DFT results

We ran r²SCAN on Na2LiRhH6 (P-3m1, trigonal) (under biaxial strain of +1.6% in the (0001) plane, other dimensions fixed) and found that its theoretical smallest direct gap is 3.461 eV.